First-principles data

tetragonal AgScSb2 (P4/nmm, No. 129) / r²SCAN / shear modulus 26.4 GPa / Young's modulus 70.6 GPa / Poisson ratio 0.34 / density 7.21 g/cm³ / hydrostatic bulk modulus 68.6 GPa / universal anisotropy index 0.78
monoclinic Bi4Sc2Sr3 (C2/m, No. 12) / r²SCAN+rVV10 shifted to the HSE06 gap / calculated onset above band gap 0.15 eV / onset of direct absorption at 10 per μm 1.31 eV / direct absorption at 589 nm 29 per μm / efficiency of an ideal solar cell 0.5 μm thick by direct absorption 25.0 %
monoclinic Cu2Ni8Co (C2/m, No. 12) / r²SCAN / formation energy 0.03 eV/atom
monoclinic Cu7Rh3 (C2/m, No. 12) / r²SCAN / states at the Fermi level 0.94 per eV per atom
tetragonal AuPd3La2As4 (P-4m2, No. 115) / r²SCAN / electrons per atom (filled shells, La 5d) 2.1 / band centre from the Fermi level (filled shells, La 5d) -3.00 eV / electrons per atom (filled shells, La 4f) 0.2 / band centre from the Fermi level (filled shells, La 4f) -1.92 eV / electrons per atom (filled shells, Pd 4d) 9.2 / band centre from the Fermi level (filled shells, Pd 4d) -3.69 eV
Ti3SiN (Cmcm) / r²SCAN / interband ε2 (3 eV) 14 / interband ε2 (5 eV) 9.3
triclinic C20H14ClNO3 (P-1, No. 2) / r²SCAN+rVV10 / distance to the next valence band 0.02 eV
tetragonal Rh2RuTi3 (P4/mmm, No. 123) / r²SCAN / wavelength (dip in reflectance) 660 nm / reflectance (dip in reflectance) 47 %